First-principles data

Calculations on the reactant complex of the gas-phase ligand exchange Zr(N(CH3)2)4 + Al(CH3)3 → Zr(N(CH3)2)3(CH3) + Al(N(CH3)2)(CH3)2 (singlet) with PW6B95-D3(BJ)//ωB97X-D3(BJ) (remark: not checked against measurements) yield an enthalpy at 298 K relative to the separated reactants of -137.1 kJ/mol.
With PW6B95-D3(BJ)//ωB97X-D3(BJ), we obtain for the reactant complex of the gas-phase reaction MoH2Cp2 + HOSiH2OSiH2OH → MoH(OSiH2OSiH2OH)Cp2 + H2 (singlet; path: direct proton transfer from the second OH; second reactant: a molecular model of a pair of neighbouring silanols; surface modeled: silica) (remark: not checked against measurements) an enthalpy at 298 K relative to the separated reactants of -59.1 kJ/mol.
With ωB97M-V//ωB97X-D3(BJ), we obtain for the product complex of the gas-phase silylation Ni(Me-amd)2 + Si2H6 → Ni(Me-amd)(SiH3) + SiH3N(C(CH3)(NCH3))(CH3) (singlet; Me-amd: N,N'-dimethylacetamidinate) (remark: not checked against measurements) an enthalpy at 298 K relative to the separated reactants of -79.8 kJ/mol.
With PW6B95-D3(BJ)//ωB97X-D3(BJ), we obtain for the initial complex of Sc(CH3)2Cl with Al(CH3)3 on the gas-phase ligand-exchange pathway to Sc(CH3)3 + Al(CH3)2Cl (total electron spin 0) (remark: not checked against measurements) an enthalpy at 298 K relative to the separated reactants of -173.9 kJ/mol.
With PBE0-D3(BJ)//ωB97X-D3(BJ), we obtain for the reactant complex of the gas-phase ligand exchange SiH3Br + AlH3 → SiH4 + AlH2Br (singlet) (remark: not checked against measurements) an enthalpy at 298 K relative to the separated reactants of -37.6 kJ/mol.
Calculations on the initial complex of TaH3I2 with AlH3 on the gas-phase ligand-exchange pathway to TaH4I + AlH2I (total electron spin 0) with ωB97M-V//ωB97X-D3(BJ) (remark: not checked against measurements) yield an enthalpy at 298 K relative to the separated reactants of -176.1 kJ/mol.
Calculations on the product complex of the gas-phase oxygen transfer Ir(CH2CHCH2)(CO)2 + N2O → IrO(CH2CHCH2)(CO)2 + N2 (total electron spin 0) with r²SCAN-D4//ωB97X-D3(BJ) (remark: not checked against measurements; spin-contaminated) yield an enthalpy at 298 K relative to the separated reactants of 83.4 kJ/mol.
With ωB97M-V//ωB97X-D3(BJ), we obtain for an intermediate of the gas-phase ligand exchange NbH3Cp2 + Al(CH3)3 → NbH3(CH3)Cp + Al(CH3)2Cp (on the singlet surface, new bonds made with the old ones still present) (remark: not checked against measurements) an enthalpy at 298 K relative to the separated reactants of 116.4 kJ/mol.
With PBE0-D3(BJ)//ωB97X-D3(BJ), we obtain for the reactant complex of the gas-phase abstraction Ru(CH2CHCHCH2)(PhEt) + O → Ru(cyclo[C(CHCH3)CHCHCHCHCH])(CH2CHCHCH2) + OH (triplet; PhEt: ethylbenzene) (remark: not checked against measurements) an enthalpy at 298 K relative to the separated reactants of -211.0 kJ/mol.
With r²SCAN-D4//ωB97X-D3(BJ), we obtain for the post-reactive complex for MoH(O)2I + SiH4 → MoH2(O)2 + SiH3I (ligand exchange, gas phase) (total electron spin 0) (remark: not checked against measurements) an enthalpy at 298 K relative to the separated reactants of 33.4 kJ/mol.
With ωB97M-V//ωB97X-D3(BJ), we obtain for the reactant complex of the gas-phase ligand exchange Ti(N(CH3)2)2Cl2 + Zn(C2H5)2 → Ti(N(CH3)2)2(C2H5)Cl + Zn(C2H5)Cl (total electron spin 0) (remark: not checked against measurements) an enthalpy at 298 K relative to the separated reactants of -32.9 kJ/mol.
With PW6B95-D3(BJ)//ωB97X-D3(BJ), we obtain for the gas-phase adduct of WO2Cl2 with CH3CH2OH preceding protonolysis to WO2(CH3CH2O)Cl and HCl (total electron spin 0) (remark: not checked against measurements) an enthalpy at 298 K relative to the separated reactants of -52.3 kJ/mol.